Calculated properties

compound	symmetry	case	theory	remark	result
MgCdI4	-	sheet	hybrid DFT (HSE06)	-	conduction band minimum below the vacuum level 3.6 eV
ordered HfSn0.5Si0.25Ge0.25O4	P-4m2	-	DFT (r2SCAN)	-	effective mass of electrons 0.50 m_e
ordered Ge0.25Si0.75O2	Cmmm	P dopant on an O site (site 1 of 3), substitution level 1/16	DFT (LDA)	-	net magnetic moment of the simulation cell (spin only) 1 μ_B; largest local magnetic moment (spin contribution) 0.384 μ_B
In2ZnS4	-	nanosheet	r2SCAN+D3(BJ)	doubtful	workfunction 6.7 eV